According to r2SCAN+rVV10, an O atom (in ClMoO2; bonded to Mo, and to 2 Cu of the surface) of the adsorbed product of the step MoO2Cl2 → MoO2Cl* + Cl* on bare Cu(110) surface (surface coverage 0.93 nm⁻²) (remark: not fully relaxed in its magnetic state; the product may have lower forms) has an O-Mo bond distance of 1.81 angstrom, a min. O-Cu bond length (to surface) of 2.02 angstrom, a max. O-Cu bond length (adsorbate-substrate) of 2.05 angstrom and a height z (z = 0 at the top heavy atom of the adsorbate-free surface) of 1.6 angstrom.